Calculations on an O atom (bonded to 1 In and 2 Ga; 3.74 Å from the defect) at interstitial H (charge -1; as H on metal; nearest metals In at 2.0 Å, In at 2.0 Å, Ga at 2.6 Å, Zn at 3.2 Å and In at 3.3 Å) in amorphous InGaZnO_x (In/Ga/Zn molar ratio 2/3/1) with r²SCAN (remark: such values missed their lab check; a learned potential made the glass; usually not the lowest form at this charge) yield a quadrupole coupling C_Q of ¹⁷O of 6.24 MHz and a field-gradient asymmetry η of 0.33.

Calculations on an O atom (bonded to 3 In and 1 Ga; to 2 In and 1 Ga without the defect; 3.74 Å from the defect) at an O vacancy holding one H (charge -1; as H on metal; the missing O was bonded to 2 In and 1 Ga; nearest metals In at 1.8 Å, In at 1.8 Å, Ga at 2.1 Å, In at 3.1 Å and Ga at 3.2 Å) in amorphous In-Ga-Zn oxide (In:Ga:Zn = 4:2:3) with r²SCAN (remark: such values missed their lab check; a learned potential made the glass; it may ionize in a larger cell; metals trap two of the electrons, and in HSE06 such forms are almost never as stable as charge +1) yield a quadrupole coupling C_Q of ¹⁷O of 4.04 MHz and a field-gradient asymmetry η of 0.72.

With LAK on r2SCAN geometries, we obtain for an O atom (bonded to 3 Ga; 3.84 Å from the defect) at an O vacancy (charge 0; the missing O was bonded to 2 Ga and 1 Zn; nearest metals Ga at 1.4 Å, Ga at 1.7 Å, Zn at 2.1 Å, Ga at 3.5 Å and Ga at 3.8 Å) in amorphous Ga-Zn oxide (Ga:Zn = 2:1) (remark: such values missed their lab check; a learned potential made the glass) a quadrupole coupling C_Q of ¹⁷O of 5.68 MHz.

With r²SCAN, we obtain for an O atom (bonded to 4 Ga; 3.46 Å from the defect) at interstitial H (charge -1; as H on metal; nearest metals Ga at 1.6 Å, Ga at 1.8 Å, Ga at 2.8 Å, Ga at 2.9 Å and Ga at 3.0 Å) in amorphous Ga2O3 (remark: such values missed their lab check; a learned potential made the glass; usually not the lowest form at this charge) a quadrupole coupling C_Q of ¹⁷O of 3.29 MHz and a field-gradient asymmetry η of 0.74.

With r²SCAN, we obtain for an O atom (neighbours Zn at 1.98 Å (which has 4 O), Zn at 2.00 Å (5 O), Zn at 2.08 Å (4 O), In at 2.18 Å (5 O); 2.71 Å from the defect) at an O vacancy (charge +2; the missing O was bonded to 2 In and 1 Zn; nearest metals Zn at 2.3 Å, In at 2.3 Å, In at 2.8 Å, In at 3.1 Å and In at 3.2 Å) in amorphous InGaZnO_x (In/Ga/Zn molar ratio 2/1/3) (remark: such values missed their lab check; a learned potential made the glass) a quadrupole coupling C_Q of ¹⁷O of 1.92 MHz and a field-gradient asymmetry η of 0.47.

With HSE06 on r2SCAN geometries, we obtain for an O atom (bonded to 3 In and 1 Zn; 3.85 Å from the defect) at interstitial H (charge +1; as a hydroxyl; nearest metals In at 2.3 Å, In at 2.6 Å, In at 2.7 Å, In at 2.9 Å and In at 3.3 Å) in amorphous InGaZnO_x (In/Ga/Zn molar ratio 3/1/1) (remark: such values missed their lab check; a learned potential made the glass; includes a lasting rearrangement of the glass) a quadrupole coupling C_Q of ¹⁷O of -1.47 MHz.

With HSE06 on r2SCAN geometries, we obtain for an O atom (bonded to 1 Ga and 2 Zn; 2.90 Å from the defect) at interstitial H (charge +1; as a hydroxyl; nearest metals Zn at 2.2 Å, Ga at 2.5 Å, Zn at 2.5 Å, Zn at 2.9 Å and Ga at 3.0 Å) in a-GaZnO (Ga:Zn = 1:2) (remark: such values missed their lab check; a learned potential made the glass) a quadrupole coupling C_Q of ¹⁷O of 4.64 MHz.

Calculations on an O atom (neighbours Ga at 1.88 Å (which has 4 O), In at 2.18 Å (5 O), In at 2.19 Å (6 O), In at 2.22 Å (5 O); 3.11 Å from the defect) at interstitial H (charge -1; as H on metal; nearest metals In at 1.9 Å, In at 2.3 Å, Ga at 3.0 Å, Ga at 3.1 Å and In at 3.2 Å) in amorphous In-Ga oxide (In:Ga = 2:1) with HSE06 on r2SCAN geometries (remark: such values missed their lab check; a learned potential made the glass; usually not the lowest form at this charge) yield a quadrupole coupling C_Q of ¹⁷O of -2.37 MHz and a field-gradient asymmetry η of 0.70.

Calculations on an O atom (neighbours In at 2.13 Å (which has 6 O), In at 2.17 Å (6 O), In at 2.21 Å (5 O), In at 2.31 Å (6 O); 2.37 Å from the defect) at an O vacancy holding one H (charge +1; as H on metal; the missing O was bonded to 4 In; nearest metals In at 2.0 Å, In at 2.4 Å, In at 2.5 Å, In at 2.6 Å and In at 3.4 Å) in In₂O₃ in the amorphous state with r²SCAN (remark: such values missed their lab check; a learned potential made the glass) yield a quadrupole coupling C_Q of ¹⁷O of 1.10 MHz and a field-gradient asymmetry η of 0.24.

Calculations on an O atom (bonded to 3 In; 3.47 Å from the defect) at an O vacancy with one H 2.4 Å away (charge -1; as H on metal; the missing O was bonded to 1 In and 2 Ga; the metals nearest to the vacant site are Ga at 1.3 Å, In at 1.9 Å, Ga at 2.2 Å, Ga at 3.6 Å and In at 3.6 Å) in a-InGaO (In:Ga = 1:1) with LAK on r2SCAN geometries (remark: such values missed their lab check; a learned potential made the glass; metals trap two of the electrons, and in HSE06 such forms are almost never as stable as charge +1) yield a quadrupole coupling C_Q of ¹⁷O of 4.61 MHz.

With HSE06 on r2SCAN geometries, we obtain for an O atom (of a hydroxyl; neighbours Zn at 2.09 Å (which has 5 O), In at 2.13 Å (5 O), In at 2.49 Å (5 O); H at 1.002 Å; 1.0 Å from the defect) at interstitial H (charge -1; as a hydroxyl; nearest metals Zn at 2.3 Å, Zn at 2.4 Å, In at 2.5 Å, Zn at 2.7 Å and Ga at 2.8 Å) in amorphous InGaZnO_x (In/Ga/Zn molar ratio 5/1/3) (remark: such values missed their lab check; a learned potential made the glass; the structure isn't a minimum in HSE06; it may ionize in a larger cell; metals trap two of the electrons, and in HSE06 such forms are almost never as stable as charge +1; includes a lasting rearrangement of the glass; the sign means little, as η is near 1) a quadrupole coupling C_Q of ¹⁷O of 3.97 MHz and a field-gradient asymmetry η of 0.87.

Calculations on an O atom (bonded to 2 Ga and 1 Zn; 3.11 Å from the defect) at an O vacancy with one H 3.7 Å away (charge -1; as H on metal; the missing O was bonded to 2 Ga and 1 Zn; the metals nearest to the vacant site are Zn at 1.4 Å, In at 1.9 Å, Zn at 2.3 Å, Ga at 3.0 Å and Zn at 3.3 Å) in amorphous InGaZnO_x (In/Ga/Zn molar ratio 1/1/2) with r²SCAN (remark: such values missed their lab check; a learned potential made the glass; metals trap two of the electrons, and in HSE06 such forms are almost never as stable as charge +1) yield a quadrupole coupling C_Q of ¹⁷O of 5.67 MHz and a field-gradient asymmetry η of 0.16.